Computed values

- OH-terminated amorphous SiO₂ (4.1 OH nm⁻²), band of the C-H stretch of CH2 bonded to C and N (the 3rd highest in wavenumber of 3 such; one mode per cell) at the reacting site after the step O-H* + SiMe3(NC4H8) → O-SiMe2(NC4H8)* + CH4, cell area 1.5 nm²: r2SCAN+rVV10 (remark: such values missed their lab check in r2SCAN+rVV10; one small patch, and a learned potential made the glass; the product may have lower forms) harmonic vibrational wavenumber ν̃ 2979 cm-1, band position with Morse anharmonic correction 2844 cm-1, ν̃_harm with H replaced by ²H 2172 cm-1